Task: estimate the r²SCAN+rVV10 result for a free-standing HfO2 slab (parent phase: polar orthorhombic Pca21, orientation: (011), cation layers: 8) (c-axis polarization, 3 H2O added to each side of the slab, in-plane cell area 37 Å²) (remark: not checked against measurements; includes the effect of the field from its faces' net charge).
Answer: surface excess stress per side of the slab, parallel to the 5.22 Å cell axis (negative if compressive) -1.61 N/m, surface excess stress per side of the slab, at right angles to the 5.22 Å cell axis (negative if compressive) -1.96 N/m and unsigned excess shear stress τ per film face along the cell's 5.22 Å side 0.11 N/m